{"formula": "cubic Li3Rh4AgCd4Sn4", "sg": "P-43m, #215", "case": "(110) face", "xc": "RPBE", "H adsorption energy (RPBE) [eV]": -0.19}
{"formula": "CaAl2O4-II", "xc": "r²SCAN", "magnetization M [Bohr magnetons per atom]": 0.00}
{"formula": "BaTiN2", "sg": "Cmce", "case": "(010) surface", "xc": "r²SCAN", "specific surface energy [J m⁻²]": 0.50}
{"formula": "tetragonal PuGeO4", "sg": "I41/a, #88", "xc": "r²SCAN+rVV10", "atomic volume [Å³ per atom]": 11.8}
{"formula": "orthorhombic Sr5NiPd2Zn2", "sg": "Pnma, #62", "case": "(101) face, alternate slab termination, spin-restricted", "xc": "r²SCAN", "workfunction [eV]": 2.50}
{"formula": "LaNd6BiO12", "sg": "R-3", "xc": "r²SCAN+rVV10", "formation energy per atom [eV per atom]": -3.34}
{"formula": "ZnTa2O6", "sg": "P-31m", "xc": "r²SCAN", "elastic shear modulus [GPa]": 57, "Young's modulus [GPa]": 153}
{"formula": "trigonal Na2NiN", "sg": "P-3m1, #164", "xc": "r²SCAN", "volumetric mass density [g/cc]": 3.20, "formation energy ΔEcp relative to the most competing phases [meV per atom]": 19, "E_coh [eV per atom]": 3.06, "total density of states (TDOS) at EF [per eV per atom]": 0.26}
{"formula": "CoAlO3", "sg": "R3c", "xc": "PBE0", "formation energy per atom [eV per atom]": -2.23}
{"formula": "Lu2OCl4", "sg": "Pnna", "xc": "r²SCAN", "magnetization M [Bohr magnetons per atom]": 0.00}
{"formula": "tetragonal LiMgBN2", "sg": "I-4m2, #119", "xc": "HSE", "calculated Eg [eV]": 3.85}
{"formula": "rhombohedral Ca2Y7Pd6", "sg": "R3, #146", "xc": "r²SCAN", "magnetization M [Bohr magnetons per atom]": 0.00}
{"formula": "rhombohedral MnRh2GaAl3", "sg": "R3m, #160", "xc": "r²SCAN", "magnetization M [Bohr magnetons per atom]": 0.00}
{"formula": "trigonal NiZr3Te6", "sg": "P-31m, #162", "xc": "r²SCAN", "formation energy per atom [eV per atom]": -0.89}
{"formula": "hexagonal Ni3Ga2Sn", "sg": "P-6m2, #187", "case": "(0001) face, nonmagnetic calculation", "xc": "r²SCAN", "specific surface energy [J m⁻²]": 1.32}
{"formula": "trigonal Ni2As2O7", "sg": "P-3, #147", "xc": "r²SCAN+rVV10", "elastic shear modulus [GPa]": 62, "Young's modulus [GPa]": 158}
{"formula": "PaTa", "sg": "P4/nmm", "case": "(001) surface", "xc": "r²SCAN", "workfunction [eV]": 3.11}
{"formula": "Ruddlesden–Popper Ba3Sn2O7", "xc": "HSE06 with spin-orbit coupling where it matters, over all directions", "effective mass of electrons [m_e]": 0.38}
{"formula": "triclinic Cs6Pb5InBr18", "sg": "P-1, #2", "xc": "r²SCAN", "optical dielectric constant calculated with r2SCAN": 4.15}
{"formula": "monoclinic Ni7Pd5", "sg": "C2/m, #12", "xc": "r²SCAN", "largest site-resolved magnetic moment [μB]": 1.03, "Js [T]": 0.57, "Fermi-level spin polarization magnitude [%]": 72, "magnetic energy difference ΔE = E_other − EFM (lowest-energy other order) [meV per magnetic atom]": 22}
{"formula": "monoclinic MgZnAl2GeTe3", "sg": "Pc, #7", "xc": "HSE", "calculated Eg [eV]": 1.93}
{"formula": "monoclinic Sc4CO3", "sg": "C2/m, #12", "xc": "r²SCAN", "volumetric mass density [g/cc]": 4.36, "formation energy ΔEcp relative to the most competing phases [meV per atom]": 7, "E_coh [eV per atom]": 6.75, "total density of states (TDOS) at EF [per eV per atom]": 0.30}
{"formula": "tetragonal K5CuO2Se", "sg": "P4/mmm, #123", "xc": "HSEsol", "calculated minimum direct band gap [eV]": 2.66, "calculated band gap including spin-orbit coupling [eV]": 2.58, "volumetric mass density [g/cc]": 2.58, "formation energy ΔEcp relative to the most competing phases [meV per atom]": -20}
{"formula": "orthorhombic Ba11Ti8O26(O2)", "sg": "Pmmm, #47", "xc": "r²SCAN+U+rVV10", "volumetric mass density [g/cc]": 5.76, "formation energy ΔEcp relative to the most competing phases [meV per atom]": 59}